We ran r2SCAN molecular dynamics on the recoil ejection of Mo from the surface of initially bare Mo(110), then modified (added H: 3.6 per nm²) (kick along the outward normal to the Mo atom, which has 10 Mo-Mo and 1 Mo-H bonds to the surface and lies 1.07 Å below the highest atom, 0.84 nm² cell at 0 K, one trajectory after a recoil of 8.206 eV) and found that its net upward shift of the molybdenum atom 13.99 fs into the trajectory is 0.55 angstrom, its net upward shift of the molybdenum atom 27.19 fs into the trajectory is 1.03 angstrom, its net upward shift of the molybdenum atom 42.59 fs into the trajectory is 1.54 angstrom, its net upward shift of the molybdenum atom 60.19 fs into the trajectory is 2.04 angstrom, its net upward shift of the molybdenum atom 79.99 fs into the trajectory is 2.53 angstrom and its net upward shift of the molybdenum atom 104.19 fs into the trajectory is 3.02 angstrom.